Computed values

Sr17MgCu18P18 (P-3m1, #164) was studied in HSE06, where its volume equals 20.6 Å³/atom.

Within r2SCAN, Y4Ni3Zn (Pmm2) is found to have a formation energy of -0.36 eV/atom.

Within r2SCAN, Zr2ZnN (P63/mmc, #194) is found to have a density of 6.67 g/cm³, an energy above competing phases of 112 meV/atom, a cohesive energy of 5.47 eV/atom and a states at Fermi level of 0.39 per eV per atom.

MgAl2SiN4 (Pmn21, #31) was studied in DD-RSH-CAM, where its calculated band gap equals 6.56 eV.

The (001) facet of melilite-type Ba2MgGe2O7 was studied in band alignment in G0W0 (on r2SCAN's bands) (remark: about 3.0 eV more on a face of like energy), where its ionisation energy by G0W0 equals 5.28 eV, its electron affinity by G0W0 equals -1.30 eV, its barrier for holes from CdTe by G0W0 at the most stable face equals -1.01 eV and its limiting barrier from CdTe by G0W0 equals -1.01 eV.

The (102) surface of LaFe2AsN (Cmcm) was studied in r2SCAN, where its work function equals 3.35 eV.

Within r2SCAN, Ca2ZrTiO6 (P21/m) is found to have a shear modulus of 100 GPa and a Young's modulus of 251 GPa.

Within r2SCAN, the (201) surface of ScOsB2 (Pnma) is found to have a surface energy of 2.60 J/m2.

Ca10Pb3Bi3 (P-62m, #189) was studied in r2SCAN+rVV10, where its shear modulus equals 25 GPa and its Young's modulus equals 60 GPa.

The (0001) facet of CaSb2Te4 (R-3m, #166) was studied in r2SCAN+rVV10, where its surface energy equals 0.15 J/m2.

Within r2SCAN, La6Zn2O10(O2) (Cm) is found to have a density of 5.91 g/cm³, an energy above competing phases of 55 meV/atom and a cohesive energy of 6.09 eV/atom.

The (210) surface of HfNbN2 (P4/mmm) was studied in r2SCAN+rVV10, where its surface energy equals 2.19 J/m2.

Ca3Pt3Ga (Cmcm) was studied in revTPSS, where its net magnetic moment equals 0.00 μB/atom.

Within r2SCAN+U, Rb7Na4Ce4SnF24 (P1, #1) is found to have a calculated band gap of 1.26 eV.

Within r2SCAN, Reuss's bound at 300 K, YZrNi8B2 (P6/mmm, #191) is found to have a Reuss bulk modulus at 300 K by r2SCAN of 179.2 GPa.

The (110) facet of KInSe2 (I-42d, #122) was studied in r2SCAN, where its surface energy equals 0.35 J/m2.